Calculations on a surface Al atom (bonded to 4 O and F, and to F of the adsorbate; 1.7 Å below the adsorbate-free surface's top heavy atom) beside intact adsorbed XeF2 on non-crystalline Al2O3 carrying 7.2 fluorine atoms per nm² of surface (adsorbed at an areal density of 0.90/nm²) with PBEsol ΔSCF on r2SCAN+rVV10 geometries (remark: its lab check passed, but had no case like this; one small patch, and a learned potential made the glass; the surface is metastable, as it has a lower form; its calibration, in a metal, may not carry over; at best metastable, as a reacted form is lower) yield a core-level Al 2p3/2 binding energy (from the vacuum level of the adsorbate-free surface, calibrated to one measured line) of 81.61 eV.
Calculations on a surface Al atom (bonded to 3 N and F; 1.8 Å below the adsorbate-free surface's top heavy atom) beside reacted AlCl3 (split into AlCl2 (on Al and F) and Cl (on Al)) on AlN(0001) with 3/4 ML of F (1 ML = one per top-layer Al atom) (adsorbed at an areal density of 1.00/nm²) with HSE06 ΔSCF on r2SCAN+rVV10 geometries (remark: its lab check passed, but had no case like this; the slab has an unscreened polarization field; the slab's own field lowers the top's lines by roughly 0.55 eV against the substrate's; its calibration, in a metal, may not carry over; other products may be lower) yield a core-level Al 2p3/2 binding energy (from the vacuum level of the adsorbate-free surface, calibrated to one measured line) of 80.99 eV.
Calculations on a surface Al atom (bonded to 6 Ru and 4 Al, and to Ta of the adsorbate; 0.1 Å below the adsorbate-free surface's top heavy atom; one of 2 alike) beside intact adsorbed Ta(NMe2)5 on clean RuAl(110) slab (adsorbed at an areal density of 1.00/nm²) with PBEsol ΔSCF on r2SCAN+rVV10 geometries (remark: its lab check passed, but had no case like this; its calibration, in a metal, may not carry over; at best metastable, as a reacted form is lower) yield a core-level Al 2p3/2 binding energy (from the Fermi level, calibrated to one measured line) of 71.79 eV.
Calculations on a surface Al atom (bonded to 6 Ni and 4 Al, and to C of the adsorbate; level with the adsorbate-free surface's top heavy atom) beside reacted CF (split into C (on Al and Ni) and F (on Al)) on bare NiAl(110) (coverage 1.08 per nm²) with PBEsol ΔSCF on r2SCAN+rVV10 geometries (remark: its lab check passed, but had no case like this; its calibration, in a metal, may not carry over; other products may be lower) yield a core-level Al 2p3/2 binding energy (from the Fermi level, calibrated to one measured line) of 72.64 eV.
Calculations on an Al atom (in C2H6Al; bonded to 2 C, and to 2 O of the surface) of reacted AlHMe2 (split into C2H6Al (on O) and H (on Si)) on amorphous SiO2 surface at a coverage of 4.1 OH per nm² (adsorbed at an areal density of 0.69/nm²) with HSE06 ΔSCF on r2SCAN+rVV10 geometries (remark: its lab check passed, but had no case like this; one small patch, and a learned potential made the glass; the surface is metastable, as it has a lower form; its calibration, in a metal, may not carry over; other products may be lower) yield a core-level Al 2p3/2 binding energy (from the vacuum level of the adsorbate-free surface, calibrated to one measured line) of 79.13 eV.
Calculations on a surface Al atom (bonded to 9 Al, and to Cl of the adsorbate; 0.1 Å above the adsorbate-free surface's top heavy atom; one of 2 alike) beside intact adsorbed BCl3 on pristine aluminum (111) substrate (adsorbed at an areal density of 0.91/nm²) with RPBE ΔSCF on r2SCAN+rVV10 geometries (remark: its lab check passed, but had no case like this) yield a core-level Al 2p3/2 binding energy (from the Fermi level, calibrated to one measured line) of 73.03 eV and a core-level Al 2p3/2 binding-energy shift (relative to the substrate's own line) of 0.39 eV.
Calculations on an Al atom (bonded to O and 2 C, and to O of the surface) of intact adsorbed AlMe2(OiPr) on Mo(110)-(2×1)-O (θ = 1/2, 3-fold hollow sites) (adsorbed at an areal density of 0.89/nm²) with RPBE ΔSCF on r2SCAN+rVV10 geometries (remark: its lab check passed, but had no case like this; its calibration, in a metal, may not carry over; at best metastable, as a reacted form is lower) yield a core-level Al 2p3/2 binding energy (from the Fermi level, calibrated to one measured line) of 73.24 eV.